Computed values

Compound, Case, Method, d(C–C) in the adsorbate [Å], Intra-adsorbate C–O bond length [Å]
CH3CH(CH3)OH adsorbed on Mo(110) precovered with 4.5 N(CH3)2 per nm², 1.12 nm² cell, rev-vdW-DF2, 1.52, 1.44